First-principles data

MnP-type NiSi(010) with one Ni adatom per surface cell, 114 Å² surface supercell by LAK + Boltzmann transport (remark: the same calculation in r2SCAN missed its lab check on pure metals) → surface diffuseness 1 − p (0 = fully specular) 0.607, direction-averaged (ρ − ρ_bulk)·d per surface of a thick film 13.21 μΩ cm nm, thickness-normalised excess resistivity Δρ·d for one surface of a thick film, current in the [100] direction 11.02 μΩ cm nm, thickness-normalised excess resistivity Δρ·d for one surface of a thick film, current in the [001] direction 15.40 μΩ cm nm, diffuse scattering cross-section per defect, σ_diff 23.7 Å², defect-induced increase in the resistivity-thickness product, scaled to a defect density of 1 nm⁻² 5.15 μΩ cm nm
F/bcc-Mo(100) (8.2 atoms nm⁻², randomly deposited, then annealed), ensemble average over 2 supercells, each 159 Å² in surface area by LAK + Boltzmann transport (remark: the same calculation in r2SCAN missed its lab check; the bare face reconstructs in this cell) → surface diffuseness 1 − p (0 = fully specular) 0.772, dρ/d(1/t) per surface in the thick-film limit 10.39 μΩ cm nm
Ta-adsorbed hcp Ru(11-20) surface with one Ta adatom per surface cell, 80 Å² surface supercell by r2SCAN + Boltzmann transport (remark: this method missed its lab check) → surface diffuseness 1 − p (0 = fully specular) 0.769, direction-averaged (ρ − ρ_bulk)·d per surface of a thick film 5.92 μΩ cm nm, thickness-normalised excess resistivity Δρ·d for one surface of a thick film, current in the [0001] direction 3.28 μΩ cm nm, thickness-normalised excess resistivity Δρ·d for one surface of a thick film, current in the [1-100] direction 8.56 μΩ cm nm, diffuse scattering cross-section per defect, σ_diff 11.2 Å², defect-induced increase in the resistivity-thickness product, scaled to a defect density of 1 nm⁻² 0.87 μΩ cm nm
MnP-structured RhSi(010) dosed with 7.8 O atoms per nm² at random positions and annealed, ensemble average over 2 supercells, each 142 Å² in surface area by r2SCAN + Boltzmann transport (remark: this method missed its lab check on pure metals) → surface diffuseness 1 − p (0 = fully specular) 0.949, direction-averaged (ρ − ρ_bulk)·d per surface of a thick film 189.07 μΩ cm nm, thickness-normalised excess resistivity Δρ·d for one surface of a thick film, current in the [100] direction 330.64 μΩ cm nm, thickness-normalised excess resistivity Δρ·d for one surface of a thick film, current in the [001] direction 48.94 μΩ cm nm